First-principles data

Sn3ZnO4 [Pm]; DFT (r2SCAN) (remark: doubtful: the result may have an error that comes from the set-up or the analysis); mean distance from the Sn site to its 4 nearest neighbours: 2.380 Å